Simulation summary

| Crystal | Space group | System | Functional | Remark | Result | measured |
|---|---|---|---|---|---|---|
| InLiO | P4/mmm | (110) surface, 8.3 Å film | WC | doubtful: it includes the strain energy of another functional's geometry | surface formation energy 0.5 J m⁻² | - |
| monoclinic InSe | C2/m | sheet, 3 ML | HSE06@PBE | - | calculated E_g^dir 2.135 eV | bulk InSe (layered): smallest direct gap = 1.42 eV (optical) |
| Cs₂NaScF₆ (110) surface | Fm3̄m | 12.1 Å thick layer | HSE06 | - | E_vac − E_CBM 1.4 eV | - |
| MgSiO₃ (100) surface | C2/m | 5.2 Å thick layer | MACE-MPA-0 (machine-learned potential) | - | surface formation energy 0.8 J m⁻² | - |
| cubic Laves phase HfZn₂ | - | zinc-site indium, site fraction 1/16 | r²SCAN | - | unit-cell edge length a 7.329 Å; average nearest-neighbor distance at the 6-coordinate dopant site 2.679 Å; per-atom volume change ΔV/V_0 2.215 % | - |
| PdNiSeTe | P3m1 | - | GGA-PBE | without LO-TO splitting | top zone-centre optical mode 188 cm⁻¹ | - |
| Ge2Sb2Te5 | Cm | (010) surface, 6.0 Å film | r²SCAN | - | E_vac − E_CBM 3.7 eV | - |
| Ru₂IrCo (100) surface | I4/mmm | 7.4 Å thick layer | LDA | doubtful: it includes the strain energy of another functional's geometry | surface formation energy 3.6 J m⁻² | - |
| W2S3Te | P3m1 | - | PBE0 | - | calculated maximum bandgap in the neighbourhood of the Fermi energy 1.722 eV; calculated energy gap between occupied and unoccupied states 1.722 eV | - |
| rhombohedral Al₄C₃ (112̄0) surface | R3̄m | 5.0 Å thick layer | PET-OMAD-S (machine-learned potential) | - | surface formation energy 2.1 J m⁻² | - |
| ordered In₀.₇₅Ga₀.₂₅Te₀.₅Se₀.₅ | P3m1 | neutral native gallium interstitial, cell size N_atoms = 32 | r2SCAN+D3(BJ) | - | calculated maximum bandgap in the neighbourhood of the Fermi energy 0.869 eV; calculated energy gap between occupied and unoccupied states 0.000 eV | - |
| NiGe | - | (100) film, thickness ≈ 8 Å | GGA-PBE | - | work function Φ 4.6 eV | - |
| trigonal Ti₂C (112̄0) surface | R3̄m | 4.6 Å thick layer | GGA-PBEsol | - | near-Fermi-level density of states (DOS, window half-width ≈ 0.2 eV) 1.190 states/eV per atom | - |
| CdSb (010) surface | Pbca | 12.2 Å thick layer | PBE+D3(BJ) | doubtful: it includes the strain energy of another functional's geometry | surface formation energy 0.6 J m⁻² | - |
| Zn2STe | R3m | neutral Zn vacancy (next to 3 S and 1 Te), 28-atom cell, from the pure elements | PBE+D3 | doubtful: it includes the strain energy of another functional's geometry | defect formation enthalpy ΔH_f 2.1 eV | - |
| alpha-Ga₂O₃ | R3̄c | gallium-site cadmium, 12.5% Cd-doped | GGA-PBEsol | - | total spin magnetic moment of the cell 0.998 Bohr magnetons; maximum local spin moment 0.153 Bohr magnetons | - |